a-GaZnO (Ga:Zn = 5:1), O atom (neighbours Ga at 1.82 Å (which has 4 O), Ga at 1.88 Å (4 O), Zn at 1.99 Å (4 O)), defect-free, quenched sample 3, 1 eV broadening, energy scale calibrated to ZnO's measured peak | r2SCAN with half a core hole (remark: such values missed their lab check; a learned potential made the glass) | oxygen K-edge photoabsorption onset (defined by σ reaching 0.25 Mb) 532.81 eV | O K-edge XAS centroid (528–548 eV) 539.23 eV | 1st peak energy in O K-XANES (of 4 peaks) 535.2 eV | photon energy of O K-edge absorption peak 2 of 4 537.3 eV | O K-edge XANES peak position (peak 3 of 4) 543.4 eV | O K-edge NEXAFS peak position (4th of 4) 545.9 eV
gas-phase ligand exchange MoHCp(CO)3 + Zn(C2H5)2 → Mo(C2H5)Cp(CO)3 + ZnH(C2H5) | ωB97X-D3(BJ) | singlet TS entropy relative to isolated reactants (T = 298 K, p = 1 bar) -196.2 J/(mol K) | ΔZPE‡ (singlet, relative to separated reactants) -1.5 kJ mol⁻¹
pristine In0.5Ga0.5As (110) facet, surface As atom (bonded to 2 Ga and In, and to Ga of the adsorbate; 0.4 Å below the adsorbate-free surface's top heavy atom) beside reacted GaMe3 (split into C2H6Ga (on As) and CH3 (on Ga)), coverage 0.69 per nm² | r2SCAN+rVV10 (remark: the alloy is an ordered stand-in; other products may be lower) | shortest As–Ga bond length 2.48 Å | longest As-Ga bond distance 2.57 Å | interatomic distance between bonded As and In atoms 2.61 Å | d(As–Ga_ads) 2.41 Å
interstitial N near the interface of amorphous HfO2 on amorphous In3GaZn2O8, 0.6 Å into the amorphous In3GaZn2O8 from interface 2, bonded to 2 O at charge +3, bonded to 2 Hf + 1 In + 1 O at charge -1 | HISS (remark: one site in one model; the glass itself may hold the carrier; includes a wider rearrangement of the stack; the same calculation in HSE06 missed its lab check) | thermodynamic transition level ε(0/-1) relative to the valence band maximum of amorphous In3GaZn2O8 3.16 eV
hydroxylated α-cristobalite SiO2(101) with 4.9 single silanols per nm², reaction O-Ru(C5H5)* + O3 → O-Ru(C5H5O3)* (oxidant's insertion; following O-H* + RuCp2 → O-Ru(C5H5)* + CpH; the grafted Ru is bonded to one O and one OH of the surface), 1.63 nm² cell | r2SCAN+rVV10 (remark: not checked against measurements; a barrierless path may exist; a spin crossing wasn't calculated; its electronic state is in doubt; one determinant describes ozone poorly; the surface has already gained unpaired spins) | E_a from the adsorbed state 0.77 eV
tetragonal NbAl3 (I4/mmm), manganese-for-niobium substitution | DFT-r2SCAN (remark: not checked against measurements) | dissolution energy of Mn with elemental bulk Mn and Nb as reference states 1.34 eV
reaction Si2H6(a) → SiH3SiH2(a) + H(a) on RhSi(011) in the MnP structure with Si termination (axes b < a < c) | RPBE//rev-vdW-DF2 (remark: further bonds break past the saddle) | E_a from the adsorbed reactant 0.05 eV | E_TS − E(gas-phase reactant) 0.14 eV
silicon diffusion along the Σ11 (113)[1-10] symmetric tilt grain boundary in face-centered cubic aluminum | RPBE (remark: the same calculation in r2SCAN missed its lab check) | E_seg relative to the most stable bulk Al site (negative = bound) -0.11 eV